{"compound": "trigonal neodymium oxysulfide (01-11) deposited on trigonal BaMg2P2(0001)", "method": "r2SCAN+rVV10", "ideal work of separation (W_sep) [J/m2]": 0.94, "shortest distance across the interface [angstrom]": 1.92, "interfacial dipole [eV]": -0.35}
{"compound": "Fddd TiSi2(111) on Pm-3m LaSn3(100)", "method": "r2SCAN+rVV10", "ideal work of separation (W_sep) [J/m2]": 1.67, "shortest distance across the interface [angstrom]": 2.62, "work function difference (TiSi2 minus LaSn3) [eV]": 1.23}